Simulation summary

Q: What does hybrid DFT (HSE06) give for the Ge dangling bond backed by Si_2Ge, with added O, in the interface region of SiO2 on a strain-relaxed Si0.5Ge0.5(001) substrate (located in Si0.5Ge0.5, interface 1 at a distance of 0.9 Å) (remark: one site in one model; the passivant also bonds to other atoms; its rebonding leaves an atom further out short of a bond)?
A: The net spin magnetic moment in charge state -1 is 0.00 Bohr magnetons, the shortest bond distance from the O atom, to a neighbouring Si, charge state -1 is 1.635 Å and the intrinsic atomic orbital (IAO) partial charge of O in charge state -1 is -0.85 e.

Task: estimate the hybrid DFT (HSE06) result for Sb on Si's site near the interface of SiO2 on Si0.75Ge0.25(001) strained to Si (within a-SiO2, 1.7 Å beyond interface 1, first shell of 4 O) (remark: one site in one model).
Answer: net spin magnetic moment in charge state -1 0.00 Bohr magnetons, shortest bond distance from the Sb atom, to a neighbouring O, charge state -1 1.950 Å and intrinsic atomic orbital (IAO) partial charge of Sb in charge state -1 1.55 e

Q: What does hybrid DFT (HSE06) give for an O atom in an interstitial position near the boundary between monoclinic HfO2(001) and amorphous SiO2 (2.2 Å into the monoclinic HfO2 from interface 1, bonded to 2 Hf + 1 O at charge +2, bonded to 2 Hf + 1 Si at charge -2) (remark: one site in one model; its depth differs with its charge)?
A: The net spin magnetic moment in charge state +2 is 2 Bohr magnetons, the shortest bond length of the O atom, to O, charge state +2 is 1.190 Å, the intrinsic atomic orbital (IAO) partial charge of O in charge state +2 is -0.02 e and the peak single-atom spin from Hirshfeld population analysis, on O, in the +2 charge state is 1.00 Bohr magnetons.

Q: What does hybrid DFT (HSE06) give for a C vacancy with added 4 H near the interface of SiO2 on the polar faces of 4H-SiC (4H-SiC(0001) Si-face/SiO2, interface no. 1, 3.8 Å on the semiconductor side) (remark: one site in one model)?
A: The net spin magnetic moment in charge state 0 is 0.00 Bohr magnetons.

Q: What does hybrid DFT (HSE06) give for In_Si near the a-SiO2/a-InGaZnO4 interface (model 2) (within a-SiO2, 1.6 Å beyond interface 1, first shell of 4 O) (remark: one site in one model)?
A: The net spin magnetic moment in charge state -1 is 0.00 Bohr magnetons, the shortest bond distance from the In atom, to a neighbouring O, charge state -1 is 1.978 Å and the intrinsic atomic orbital (IAO) partial charge of In in charge state -1 is 1.36 e.

Q: What does hybrid DFT (HSE06) give for interstitial O near the interface of Al2O3 on cation-terminated In0.5Ga0.5As(001) (6.0 Å into the In0.5Ga0.5As from interface 2, the lower cation-terminated (001) face of In0.5Ga0.5As against Al2O3, bonded to 1 As + 1 Ga + 1 In at charge +2, bonded to 2 Ga + 2 In at charge -2) (remark: one site in one model; its depth differs with its charge)?
A: The net spin magnetic moment in charge state -2 is 0.00 Bohr magnetons, the shortest bond distance from the O atom, to a neighbouring Ga, charge state -2 is 1.953 Å and the intrinsic atomic orbital (IAO) partial charge of O in charge state -2 is -0.83 e.

Q: What does hybrid DFT (HSE06) give for interstitial H near the Al2O3/InP(001) interface, the InP being In-terminated (4.4 Å into the amorphous Al2O3 from interface 1, the upper cation-terminated (001) face of InP against Al2O3, bonded to 1 O at charge +1, bonded to 2 Al at charge -1) (remark: one site in one model; its depth differs with its charge)?
A: The net spin magnetic moment in charge state +1 is 0.00 Bohr magnetons, the shortest bond distance from the H atom, to a neighbouring O, charge state +1 is 0.978 Å and the intrinsic atomic orbital (IAO) partial charge of H in charge state +1 is 0.39 e.

Task: estimate the hybrid DFT (HSE06) result for an O vacancy with added 2 H near the interface of amorphous ZrO2 on amorphous SiO2 (0.3 Å into the amorphous ZrO2 from interface 1) (remark: one site in one model).
Answer: net spin magnetic moment in charge state +1 1 Bohr magnetons and peak single-atom spin from Hirshfeld population analysis, on Zr, in the +1 charge state 0.29 Bohr magnetons

Q: What does hybrid DFT (HSE06) give for an O vacancy near the interface of amorphous La2O3 on amorphous SiO2 (2.4 Å into the amorphous La2O3 from interface 1, at a site bonded to 3 La) (remark: one site in one model)?
A: The net spin magnetic moment in charge state +1 is 1 Bohr magnetons, the R_min(La-La) across the vacancy (charge +1) is 4.15 Å and the peak single-atom spin from Hirshfeld population analysis, on La, in the +1 charge state is 0.21 Bohr magnetons.

Task: estimate the hybrid DFT (HSE06) result for V_Si near the interface of HfO2/SiO2 on Si0.75Ge0.25(001) strained to Si (4.5 Å into the Si0.75Ge0.25 from interface 4, the lower (001) face of Si0.75Ge0.25 against SiO2, site bonded to 1 Ge + 3 Si) (remark: one site in one model).
Answer: net spin magnetic moment in charge state -2 0.00 Bohr magnetons and d_min(Si-Ge) across the vacancy, q = -2 2.82 Å

Task: estimate the hybrid DFT (HSE06) result for C on Ga's site with added H near the interface of Al2O3 on GaN(0001) (1.3 Å inside GaN from interface 1, Al2O3/GaN on the (0001) Ga face) (remark: one site in one model; the passivant doesn't stay bonded at the defect).
Answer: net spin magnetic moment in charge state -2 0.00 Bohr magnetons

Task: estimate the hybrid DFT (HSE06) result for an As vacancy near the HfO2/In-terminated InAs(001) interface (5.0 Å deep in InAs, measured from interface 1 (upper cation-terminated (001) face of InAs against HfO2), 4 In neighbours) (remark: one site in one model).
Answer: net spin magnetic moment in charge state +3 0.00 Bohr magnetons and R_min(In-In) across the vacancy (charge +3) 5.13 Å

Q: What does r2SCAN+rVV10 give for one Cl atom on a suspended h-BN monolayer with a B-centred tetravacancy (the B and its three nearest neighbours removed) (at the saddle point for passage through the sheet) (remark: bonds of the sheet break open)?
A: The total spin magnetic moment is 1 Bohr magnetons.

Q: What does hybrid DFT (HSE06) give for an O vacancy with added 2 H near the interface of amorphous Al2O3 on ZnO(11-20) (located in ZnO, interface 1 at a distance of 0.5 Å) (remark: one site in one model; the passivant doesn't stay bonded at the defect)?
A: The net spin magnetic moment in charge state +3 is 1 Bohr magnetons and the peak single-atom spin from Hirshfeld population analysis, on Zn, in the +3 charge state is 0.23 Bohr magnetons.

Task: estimate the hybrid DFT (HSE06) result for a Si vacancy near the Al2O3/Si(001) interface (0.2 Å into the Si from interface 1, the upper (001) face of Si against Al2O3, at a site bonded to 2 O + 2 Si) (remark: one site in one model).
Answer: net spin magnetic moment in charge state -1 1 Bohr magnetons, R_min(O-O) across the vacancy (charge -1) 2.67 Å and peak single-atom spin from Hirshfeld population analysis, on Si, in the -1 charge state 0.27 Bohr magnetons

Task: estimate the hybrid DFT (HSE06) result for the N_O defect near the Al2O3-on-Al0.25Ga0.75N(0001) interface (2.8 Å from the Ga-face Al0.25Ga0.75N (0001) interface (interface 1) into the amorphous Al2O3, bonded to 4 Al) (remark: one site in one model).
Answer: net spin magnetic moment in charge state +2 1 Bohr magnetons, shortest bond distance from the N atom, to a neighbouring O, charge state +2 1.371 Å, intrinsic atomic orbital (IAO) partial charge of N in charge state +2 -0.35 e and peak single-atom spin from Hirshfeld population analysis, on N, in the +2 charge state 0.61 Bohr magnetons

Q: What does hybrid DFT (HSE06) give for the oxygen vacancy with added NH near the interface of amorphous SiO2 on β-Ga2O3(-201) (depth 1.0 Å in β-Ga2O3 (from interface 1)) (remark: one site in one model; the passivant doesn't stay bonded at the defect)?
A: The net spin magnetic moment in charge state +6 is 0.00 Bohr magnetons.

Q: What does hybrid DFT (HSE06) give for an O vacancy near the interface of amorphous HfO2 on amorphous In2O3 (1.0 Å into the amorphous HfO2 from interface 1, at a site bonded to 3 Hf + 1 In) (remark: one site in one model)?
A: The net spin magnetic moment in charge state 0 is 0.00 Bohr magnetons and the d_min(Hf-In) across the vacancy, q = 0 is 3.21 Å.

Q: What does hybrid DFT (HSE06) give for V_O near an interface of HfO2/SiO2/Si(110) (0.3 Å into amorphous SiO2 from interface 2, the first SiO2/HfO2 interface, site bonded to 1 Hf + 1 Si) (remark: one site in one model)?
A: The net spin magnetic moment in charge state +2 is 0.00 Bohr magnetons and the d_min(Si-Hf) across the vacancy, q = +2 is 4.21 Å.

Task: estimate the hybrid DFT (HSE06) result for In replacing Hf near the interface of an amorphous HfO2 layer on amorphous InGaZn4O7 (within a-HfO2, 1.1 Å beyond interface 2, first shell of 6 O) (remark: one site in one model).
Answer: net spin magnetic moment in charge state -1 0.00 Bohr magnetons, shortest bond distance from the In atom, to a neighbouring O, charge state -1 2.030 Å and intrinsic atomic orbital (IAO) partial charge of In in charge state -1 1.11 e

Q: What does hybrid DFT (HSE06) give for a Si vacancy near the interface of Si3N4 on Si(001) (1.2 Å into the Si from interface 1, at a site bonded to 2 N + 2 Si) (remark: one site in one model; the defect moves or rebonds away from this site; its rebonding leaves an atom further out short of a bond)?
A: The net spin magnetic moment in charge state -2 is 0.00 Bohr magnetons and the d_min(N-Si) across the vacancy, q = -2 is 1.74 Å.

Task: estimate the hybrid DFT (HSE06) result for an O vacancy with 2 N in place of 2 O beside it near the interface of amorphous HfO2 on amorphous Al2O3 (0.1 Å into the amorphous Al2O3 from interface 1) (remark: one site in one model).
Answer: net spin magnetic moment in charge state +5 1 Bohr magnetons and peak single-atom spin from Hirshfeld population analysis, on N, in the +5 charge state 0.63 Bohr magnetons

Q: What does hybrid DFT (HSE06) give for an O vacancy near the SiO2/Al0.25Ga0.75N interface, polar faces of Al0.25Ga0.75N (2.7 Å from the N-face Al0.25Ga0.75N (000-1) interface (interface 2) into the amorphous SiO2, bonded to 2 Si) (remark: one site in one model)?
A: The net spin magnetic moment in charge state +2 is 0.00 Bohr magnetons and the R_min(Si-Si) across the vacancy (charge +2) is 4.63 Å.

Q: What does rev-vdW-DF2 on r2SCAN+rVV10 geometries give for one H atom on free-standing pristine monolayer 1H-WS2 (where it lands)?
A: The total spin magnetic moment is 1 Bohr magnetons.

Q: What does hybrid DFT (HSE06) give for a complex of hydrogen with silicon-site boron close to where HfO2 meets (001)-oriented Si (0.0 Å into amorphous HfO2 from interface 1, the upper Si(001) face against HfO2) (remark: one site in one model; the passivant doesn't stay bonded at the defect)?
A: The net spin magnetic moment in charge state -1 is 1 Bohr magnetons and the peak single-atom spin from Hirshfeld population analysis, on Si, in the -1 charge state is 0.46 Bohr magnetons.

Task: estimate the hybrid DFT (HSE06) result for a Si vacancy near the interface of SiO2 on Si(111) (3.8 Å into the Si from interface 2, at a site bonded to 4 Si) (remark: one site in one model; the defect moves or rebonds away from this site).
Answer: net spin magnetic moment in charge state +2 0.00 Bohr magnetons and R_min(Si-Si) across the vacancy (charge +2) 2.36 Å

Q: What does hybrid DFT (HSE06) give for a Ga dangling bond (backed by two As and one O) with Si in place of the Ga near the interface of Al2O3 on Ga-terminated GaAs(001) (distance into GaAs from interface 1: 0.7 Å (upper cation-terminated (001) face of GaAs, Al2O3 overlayer)) (remark: one site in one model)?
A: The net spin magnetic moment in charge state +1 is 1 Bohr magnetons, the shortest bond distance from the Si atom, to a neighbouring O, charge state +1 is 1.678 Å, the intrinsic atomic orbital (IAO) partial charge of Si in charge state +1 is 0.67 e and the peak single-atom spin from Hirshfeld population analysis, on Si, in the +1 charge state is 0.51 Bohr magnetons.

Q: What does RPBE-D3(0) on r2SCAN+rVV10 geometries give for one O2 molecule on free-standing monolayer 1H-MoS2 with a vacancy of one Mo and three of its S neighbours (cut from the upper face) (at its physisorption minimum on the upper side) (remark: the defect has reconstructed, with an atom moved to another site; the molecule can also react with the sheet)?
A: The total spin magnetic moment is 2 Bohr magnetons.

Task: estimate the hybrid DFT (HSE06) result for a near-interface V_As in a pseudomorphic Al0.25Ga0.75As/GaAs(001) heterostructure (2.1 Å deep in Al0.25Ga0.75As from interface 1, site coordinated by 1 Al and 3 Ga) (remark: one site in one model).
Answer: net spin magnetic moment in charge state -1 0.00 Bohr magnetons and d_min(Al-Ga) across the vacancy, q = -1 2.74 Å

Task: estimate the r2SCAN+rVV10 result for free-standing monolayer h-BN with a 16-atom hole (four rings, fused as in pyrene) whose 10 rim atoms each carry one H (122 sheet atoms per periodic cell).
Answer: total spin magnetic moment 0.00 Bohr magnetons, radius of the widest straight channel through the sheet (to the nuclei) 2.97 Å, out-of-plane buckling 0.24 Å and largest displacement of an atom as the defect relaxes 0.46 Å

Q: What does hybrid DFT (HSE06) give for interstitial Si near the interface of Si4O5N2 on Si(001) (1.6 Å into the Si from interface 1, bonded to 1 N + 1 O + 1 Si at charge +2, bonded to 2 Si at charge -1) (remark: one site in one model; the defect moves or rebonds away from this site)?
A: The net spin magnetic moment in charge state 0 is 0.00 Bohr magnetons, the shortest bond length of the Si atom, to Si, charge state 0 is 2.236 Å and the intrinsic atomic orbital (IAO) partial charge of Si in charge state 0 is -0.14 e.

Q: What does hybrid DFT (HSE06) give for interstitial Ga near the a-Al2O3/a-InGaZn4O7 interface (6.7 Å into the amorphous InGaZn4O7 from interface 2, bonded to 5 O at charge +3) (remark: one site in one model; the defect moves or rebonds away from this site)?
A: The net spin magnetic moment in charge state +3 is 0.00 Bohr magnetons, the shortest bond distance from the Ga atom, to a neighbouring O, charge state +3 is 1.856 Å and the intrinsic atomic orbital (IAO) partial charge of Ga in charge state +3 is 0.97 e.